{"formula": "YNi2Ge2", "sg": "I4/mmm", "xc": "RPBE + Boltzmann transport", "remark": "the same calculation in r2SCAN missed its lab check", "phonon-limited resistivity at 295 K (along a) [μΩ cm]": 32.4, "phonon-limited resistivity at 295 K (along c) [μΩ cm]": 16.7, "phonon-limited resistivity at 295 K (averaged over directions) [μΩ cm]": 24.7}
{"formula": "nickeline (NiAs)", "xc": "r2SCAN + Boltzmann transport with electron-phonon scattering", "remark": "this method missed its lab check; the lattice has imaginary phonons at 295 K in one or more functionals", "phonon-limited resistivity at 295 K (along a) [μΩ cm]": 14.6, "phonon-limited resistivity at 295 K (along c) [μΩ cm]": 14.9, "phonon-limited resistivity at 295 K (from the conductivity's mean over directions) [μΩ cm]": 14.7, "electron mean free path at 295 K, as ρλ over the phonon-limited resistivity [nm]": 5.80}
{"formula": "NiCaN", "sg": "P4₂/mmc", "xc": "PBEsol + Boltzmann transport", "remark": "the same calculation in r2SCAN missed its lab check", "phonon-limited resistivity at 295 K (along a) [μΩ cm]": 2.74, "phonon-limited resistivity at 295 K (along c) [μΩ cm]": 97.5, "phonon-limited resistivity at 295 K (averaged over directions) [μΩ cm]": 4.05}
{"formula": "Heusler InAg₂Li", "xc": "r2SCAN + Boltzmann transport", "remark": "this method missed its lab check", "phonon-limited resistivity at 295 K [μΩ cm]": 7.35, "phonon-limited resistivity at 373 K [μΩ cm]": 9.38, "phonon-limited resistivity at 673 K [μΩ cm]": 17.1}
{"formula": "A15 AlMo₃", "xc": "r2SCAN + Boltzmann transport with electron-phonon scattering", "remark": "this method missed its lab check", "phonon-limited resistivity at 295 K [μΩ cm]": 21.3, "electron mean free path at 295 K, as ρλ over the phonon-limited resistivity [nm]": 6.75}
{"formula": "Ni₄LuB", "sg": "P6/mmm", "xc": "RPBE + Boltzmann transport", "remark": "the same calculation in r2SCAN missed its lab check", "phonon-limited resistivity at 295 K (along a) [μΩ cm]": 27.1, "phonon-limited resistivity at 295 K (along c) [μΩ cm]": 10.4, "phonon-limited resistivity at 295 K (averaged over directions) [μΩ cm]": 17.7}
{"formula": "rock-salt LuS", "xc": "r2SCAN + Boltzmann transport with electron-phonon scattering", "remark": "this method missed its lab check; the phonons aren't converged", "phonon-limited resistivity at 295 K [μΩ cm]": 26.2, "electron mean free path at 295 K, as ρλ over the phonon-limited resistivity [nm]": 3.56}
{"formula": "orthorhombic RuScSi", "xc": "PBEsol + Boltzmann transport", "remark": "the same calculation in r2SCAN missed its lab check; the mean free path is too short for Boltzmann transport to be reliable", "phonon-limited resistivity at 295 K (along a) [μΩ cm]": 115, "phonon-limited resistivity at 295 K (along b) [μΩ cm]": 43.4, "phonon-limited resistivity at 295 K (along c) [μΩ cm]": 66.8, "phonon-limited resistivity at 295 K (averaged over directions) [μΩ cm]": 64.3}
{"formula": "Zr2NiP", "sg": "P21/m", "case": "axes b < a < c", "xc": "r2SCAN + Boltzmann transport with electron-phonon scattering", "remark": "this method missed its lab check", "phonon-limited resistivity at 295 K (from the conductivity's mean over directions) [μΩ cm]": 43.2, "electron mean free path at 295 K, as ρλ over the phonon-limited resistivity [nm]": 3.98}
{"formula": "LiNi2Si", "sg": "Fm-3m", "xc": "r2SCAN + Boltzmann transport", "remark": "this method missed its lab check", "phonon-limited resistivity at 295 K [μΩ cm]": 6.28, "phonon-limited resistivity at 373 K [μΩ cm]": 8.23, "phonon-limited resistivity at 673 K [μΩ cm]": 15.4}
{"formula": "Heusler InNi₂Mg", "xc": "r2SCAN + Boltzmann transport with electron-phonon scattering", "remark": "this method missed its lab check", "phonon-limited resistivity at 295 K [μΩ cm]": 6.35, "electron mean free path at 295 K, as ρλ over the phonon-limited resistivity [nm]": 11.9}
{"formula": "L10 GaTi", "xc": "PBEsol + Boltzmann transport", "remark": "the same calculation in r2SCAN missed its lab check", "phonon-limited resistivity at 295 K (along a) [μΩ cm]": 12.2, "phonon-limited resistivity at 295 K (along c) [μΩ cm]": 27.6, "phonon-limited resistivity at 295 K (averaged over directions) [μΩ cm]": 15.0}
{"formula": "In₃Mg", "sg": "Pm-3m", "xc": "r2SCAN + Boltzmann transport", "remark": "this method missed its lab check", "phonon-limited resistivity at 295 K [μΩ cm]": 8.05, "phonon-limited resistivity at 373 K [μΩ cm]": 10.3, "phonon-limited resistivity at 673 K [μΩ cm]": 19.3}
{"formula": "fluorite-type Ga₂Au", "xc": "PBEsol + Boltzmann transport with electron-phonon scattering", "remark": "the same calculation in r2SCAN missed its lab check", "phonon-limited resistivity at 295 K [μΩ cm]": 9.50, "electron mean free path at 295 K, as ρλ over the phonon-limited resistivity [nm]": 10.8}
{"formula": "MoSi2-type PdZr₂", "xc": "PBEsol + Boltzmann transport with electron-phonon scattering", "remark": "the same calculation in r2SCAN missed its lab check", "phonon-limited resistivity at 295 K (along a) [μΩ cm]": 19.4, "phonon-limited resistivity at 295 K (along c) [μΩ cm]": 21.2, "phonon-limited resistivity at 295 K (from the conductivity's mean over directions) [μΩ cm]": 20.0, "electron mean free path at 295 K, as ρλ over the phonon-limited resistivity [nm]": 6.25}
{"formula": "CsCl-type PdLu", "xc": "RPBE + Boltzmann transport", "remark": "the same calculation in r2SCAN missed its lab check", "phonon-limited resistivity at 295 K [μΩ cm]": 7.83, "phonon-limited resistivity at 373 K [μΩ cm]": 9.96, "phonon-limited resistivity at 673 K [μΩ cm]": 18.1}
{"formula": "CrB-type YGe", "sg": "Cmcm", "case": "axes c < a < b", "xc": "r2SCAN + Boltzmann transport with electron-phonon scattering", "remark": "this method missed its lab check", "phonon-limited resistivity at 295 K (along a) [μΩ cm]": 92.3, "phonon-limited resistivity at 295 K (along b) [μΩ cm]": 41.8, "phonon-limited resistivity at 295 K (along c) [μΩ cm]": 14.2, "phonon-limited resistivity at 295 K (from the conductivity's mean over directions) [μΩ cm]": 28.6, "electron mean free path at 295 K, as ρλ over the phonon-limited resistivity [nm]": 7.25}
{"formula": "Ir₃V", "sg": "Pm-3m", "xc": "r2SCAN + Boltzmann transport with electron-phonon scattering", "remark": "this method missed its lab check", "phonon-limited resistivity at 295 K [μΩ cm]": 10.7, "electron mean free path at 295 K, as ρλ over the phonon-limited resistivity [nm]": 9.98}
{"formula": "AlWB", "sg": "Cmcm", "xc": "r2SCAN + Boltzmann transport", "remark": "this method missed its lab check", "phonon-limited resistivity at 295 K (along a) [μΩ cm]": 11.8, "phonon-limited resistivity at 295 K (along b) [μΩ cm]": 56.0, "phonon-limited resistivity at 295 K (along c) [μΩ cm]": 20.2, "phonon-limited resistivity at 295 K (averaged over directions) [μΩ cm]": 19.7}
{"formula": "TiAl3-type Ga₃Nb", "xc": "RPBE + Boltzmann transport with electron-phonon scattering", "remark": "the same calculation in r2SCAN missed its lab check", "phonon-limited resistivity at 295 K (along a) [μΩ cm]": 29.4, "phonon-limited resistivity at 295 K (along c) [μΩ cm]": 29.9, "phonon-limited resistivity at 295 K (from the conductivity's mean over directions) [μΩ cm]": 29.6, "electron mean free path at 295 K, as ρλ over the phonon-limited resistivity [nm]": 16.9}
{"formula": "Ag₂SrSi₂", "sg": "I4/mmm", "xc": "r2SCAN + SOC + Boltzmann transport", "remark": "the same calculation in r2SCAN missed its lab check", "phonon-limited resistivity at 295 K (along a) [μΩ cm]": 12.0, "phonon-limited resistivity at 295 K (along c) [μΩ cm]": 7.61, "phonon-limited resistivity at 295 K (averaged over directions) [μΩ cm]": 10.1}
{"formula": "L12 Pb₃La", "xc": "PBEsol + Boltzmann transport with electron-phonon scattering", "remark": "the same calculation in r2SCAN missed its lab check", "phonon-limited resistivity at 295 K [μΩ cm]": 18.0, "electron mean free path at 295 K, as ρλ over the phonon-limited resistivity [nm]": 5.84}
{"formula": "NiAs-type SnCu", "xc": "PBEsol + Boltzmann transport with electron-phonon scattering", "remark": "the same calculation in r2SCAN missed its lab check", "phonon-limited resistivity at 295 K (along a) [μΩ cm]": 4.91, "phonon-limited resistivity at 295 K (along c) [μΩ cm]": 6.58, "phonon-limited resistivity at 295 K (from the conductivity's mean over directions) [μΩ cm]": 5.36, "electron mean free path at 295 K, as ρλ over the phonon-limited resistivity [nm]": 16.6}
{"formula": "full-Heusler Ga₂IrLi", "xc": "RPBE + Boltzmann transport with electron-phonon scattering", "remark": "the same calculation in r2SCAN missed its lab check", "phonon-limited resistivity at 295 K [μΩ cm]": 20.0, "electron mean free path at 295 K, as ρλ over the phonon-limited resistivity [nm]": 4.14}